At the PBE0, of the electrons alone, at long wavelengths level, TaBO4 [I41/amd] shows a birefringence of 0.019 and a refractive index of 2.100.
According to HSE06, on the structure from r²SCAN+U, of the electrons alone, at long wavelengths, BaNi4O8 [R-3m] has a birefringence of 0.963 and a refractive index of 2.389.
At the r²SCAN, of the electrons alone, at long wavelengths level, ZrGe2O6 [No. 60] shows a birefringence of 0.057 and a refractive index of 2.112.
According to r²SCAN, of the electrons alone, at long wavelengths, Sc4YLa3O12 [No. 6] has a birefringence of 0.046 and a refractive index of 2.135.
At the r²SCAN, of the electrons alone, at long wavelengths level, In4Sc2O9 [No. 165] shows a birefringence of 0.062 and a refractive index of 2.081.
At the r²SCAN, of the electrons alone, at long wavelengths level, ZnCu2SiSe2S2 [No. 5] shows a birefringence of 0.038 and a refractive index of 2.743.
According to r²SCANh, of the electrons alone, at long wavelengths, Ag2HgSiSeS3 [Pc] has a birefringence of 0.141 and a refractive index of 2.537.
At the PBE0, of the electrons alone, at long wavelengths level, TiBi2O5 [No. 36] shows a birefringence of 0.022 and a refractive index of 2.146.